First-principles data

Calculations on an O atom (bonded to 3 Ga; 3.74 Å from the defect) at interstitial H (charge +1; as a hydroxyl; nearest metals Ga at 2.4 Å, Ga at 2.5 Å, In at 2.5 Å, Ga at 2.7 Å and Ga at 3.3 Å) in In-Ga-O in the amorphous phase (In:Ga at. ratio 1:5) with r2SCAN meta-GGA (remark: such values missed their lab check; a learned potential made the glass) yield a quadrupole coupling C_Q of ¹⁷O of 6.56 MHz and a field-gradient asymmetry η of 0.34.